Calculated properties

1. MoN (Pnma), Be diffusion by exchange with a vacancy, replacing molybdenum, paired with a molybdenum vacancy, with b < c < a: PBEsol on r2SCAN geometries (remark: not checked against measurements; the perfect host can distort, which makes this less sure; a structure wasn't relaxed in its final electronic state; activation energies built on it missed their lab check) activation energy for migration in the [010] direction 3.26 eV, upper bound on the migration barrier for three-dimensional diffusion 3.51 eV, peak energy of the highest impurity–vacancy exchange step, measured from the most strongly bound impurity–vacancy pair 3.26 eV
2. IrSi (Pnma), K diffusion by exchange with a vacancy, replacing silicon, paired with a silicon vacancy, b the shortest and c the longest axis: RPBE on r2SCAN geometries (remark: not checked against measurements; the whole cell distorts, so it may depend on the cell's size; an upper bound; activation energies built on it missed their lab check) activation energy for migration in the [010] direction 2.39 eV, upper bound on the migration barrier for three-dimensional diffusion 3.01 eV, peak energy of the highest impurity–vacancy exchange step, measured from the most strongly bound impurity–vacancy pair 1.06 eV
3. MoP (P-6m2), Re_i diffusion: PBEsol on r2SCAN geometries (remark: not checked against measurements) activation energy for migration within the (001) plane 0.71 eV, migration barrier in all three dimensions 1.20 eV, solution energy at the highest saddle point, relative to bulk Re 8.35 eV
4. Zr (P63/mmc), Pt migration by the vacancy mechanism, on Zr's site, paired with a vacancy of Zr: RPBE on r2SCAN geometries (remark: not checked against measurements) activation energy for migration within the (001) plane 0.81 eV, upper bound on the migration barrier for three-dimensional diffusion 0.83 eV, peak energy of the highest impurity–vacancy exchange step, measured from the most strongly bound impurity–vacancy pair 0.81 eV, solute–vacancy binding energy (positive = attractive) 0.16 eV
5. AlTi2C (P6_3/mmc), Mg diffusion by exchange with a vacancy, substitutional on the Al site, paired with V_Al: r2SCAN (remark: not checked against measurements; activation energies built on it missed their lab check) activation energy for migration within the (001) plane 0.88 eV, peak energy of the highest impurity–vacancy exchange step, measured from the most strongly bound impurity–vacancy pair 0.80 eV
6. Ni2Al3 (P-3m1), Rh migration by the vacancy mechanism, on Al's site, paired with a vacancy of Al: r2SCAN (remark: not checked against measurements; activation energies built on it missed their lab check) activation energy for migration within the (001) plane 1.31 eV, upper bound on the migration barrier for three-dimensional diffusion 1.56 eV, peak energy of the highest impurity–vacancy exchange step, measured from the most strongly bound impurity–vacancy pair 1.31 eV
7. CuAu-I ordered GaInAs2 (P-4m2), Br_i diffusion, an ordered alloy, path: the lowest for long-range travel within one plane, charge -1: HSE06 (remark: not checked against measurements) migration energy barrier 0.94 eV, volume of migration, defined as +∂E_m/∂p 8.0 Å^3, rate of change of the diffusion barrier with equibiaxial tensile strain in the (001) plane -61 meV/%, minimum strain derivative of the migration barrier over orientations, for tensile strain under uniaxial stress along [100] of the tetragonal cell -100 meV/%, maximum strain derivative of the migration barrier over orientations, for tensile strain under uniaxial stress along [100] of the tetragonal cell 40 meV/%
8. diffusion of the pair of substitutional S and a vacancy on Cu sites along the Σ5 (310)[001] symmetric tilt grain boundary in θ-CuAl2: RPBE (remark: not checked against measurements; the defect's lowest form includes an antisite, and might come apart; a path might leave an antisite behind; a lower path may exist) migration barrier E_m, [1-30] direction 2.42 eV, migration barrier along the easiest direction, referenced to bulk 0.19 eV, migration barrier in the easiest direction minus the bulk's, plus the segregation energy -0.60 eV
9. RhSi (Pnma), vanadium diffusion by exchange with a vacancy, replacing rhodium, paired with a rhodium vacancy, b the shortest and c the longest axis: RPBE on r2SCAN geometries (remark: not checked against measurements; an upper bound; activation energies built on it missed their lab check) activation energy for migration in the [010] direction 2.69 eV, upper bound on E_m for in-plane migration in (001) 2.76 eV, upper bound on the migration barrier for three-dimensional diffusion 3.15 eV, peak energy of the highest impurity–vacancy exchange step, measured from the most strongly bound impurity–vacancy pair 1.95 eV
10. W (Im-3m), Mo migration by the vacancy mechanism, path: the lowest for long-range travel, on W's site, paired with a vacancy of W: r2SCAN migration energy barrier 1.91 eV
11. TaN (P-62m), Cd_i diffusion: optB86b-vdW on r2SCAN geometries (remark: not checked against measurements) activation energy for migration in the [001] direction 2.61 eV, migration barrier in all three dimensions 2.90 eV, ΔE (true interstitial − most stable form, on a host atom's site) 0.09 eV, interstitial migration energy E_m along a path that never takes a substitutional site 2.52 eV
12. interstitial N hopping along the Σ5 (310)[001] symmetric tilt grain boundary in NiAl with the CsCl structure: r2SCAN (remark: not checked against measurements) migration barrier E_m, [001] direction 0.50 eV, migration barrier E_m, [1-30] direction 1.45 eV, migration barrier along the easiest direction, referenced to bulk -0.04 eV, migration barrier in the easiest direction minus the bulk's, plus the segregation energy -1.41 eV